Calculated properties

* hexagonal Sc2Hf3Si3C (space group P63/mcm, hexagonal): DFT (r2SCAN) formation energy -0.86 eV per atom